{"compound": "EuFeGe3", "space_group": "I4mm", "method": "DFT-HSE06", "D(E) averaged from about 0.2 eV below to about 0.2 eV above E_F [states/eV per atom]": 0.355, "electron spin polarization in an energy window around E_F [%]": -8.77, "highest spin moment of any atom [μ_B]": 6.896}